DFT results

compound	symmetry	functional	result
Sc2HfInC	P4/mmm	r²SCAN	N(E_F) with SOC 0.39 per eV per atom
TaNb3N	P2/m	r²SCAN	N(E_F) with SOC 0.51 per eV per atom; spin-orbit-corrected cohesive energy E_coh 6.87 eV atom⁻¹
Ta-Nb-Pt compound Ta3Nb3Pt2	R32, no. 155	r²SCAN	N(E_F) with SOC 0.98 per eV per atom; spin-orbit-corrected cohesive energy E_coh 6.96 eV atom⁻¹
Ba-Sr-Ir compound Ba3Sr2Ir	C2/c, no. 15	r2SCAN+rVV10	N(E_F) with SOC 0.90 per eV per atom
Pd-Au-In compound Pd14AuIn	Amm2, no. 38	r²SCAN	N(E_F) with SOC 1.20 per eV per atom
magnesium platinum boride Mg2Pt5B	I4mm, no. 107	r²SCAN	N(E_F) with SOC 0.37 per eV per atom; spin-orbit-corrected cohesive energy E_coh 5.05 eV atom⁻¹
Zr-Ir-Pt compound ZrIrPt2	P4/mmm, no. 123	r²SCAN	N(E_F) with SOC 0.68 per eV per atom; spin-orbit-corrected cohesive energy E_coh 6.53 eV atom⁻¹
yttrium indium tin carbide Y4InSnC2	P-6m2, no. 187	r²SCAN	N(E_F) with SOC 0.29 per eV per atom
Mg-Au-Al compound Mg3Au4Al2	C2/m, no. 12	r²SCAN	N(E_F) with SOC 0.27 per eV per atom
Sc3MgIr2	P4/mmm	r²SCAN	N(E_F) with SOC 0.38 per eV per atom; spin-orbit-corrected cohesive energy E_coh 5.20 eV atom⁻¹
Mg-Au-Al compound Mg2Au5Al	Pbam, no. 55	r²SCAN	N(E_F) with SOC 0.25 per eV per atom
Ti-Cr-Ir compound Ti3CrIr12	P4/mmm, no. 123	r²SCAN	N(E_F) with SOC 0.63 per eV per atom; spin-orbit-corrected cohesive energy E_coh 6.52 eV atom⁻¹